Simulation summary

L12 PtNi$_3$, biaxially strained by -1% in the (110) plane | PET-OMat-S (machine-learned potential) (remark: without LO-TO splitting) | maximum zone-center phonon frequency (no LO-TO splitting) 264 cm^-1